Computed values

According to r²SCAN+rVV10, initially bare InP(110), after adsorbing 8.2 O per nm² (1.47 nm² cell) (remark: a rebuilt layer, which a real surface needn't reach; from a provisional projection) has an initial mean ICOHP of intact In–P backbonds, surface In later bonded to 1 added O of -4.61 eV and an average In-P back-bond ICOHP after surface modification (unbroken bonds, surface In with 1 added O) of -4.62 eV.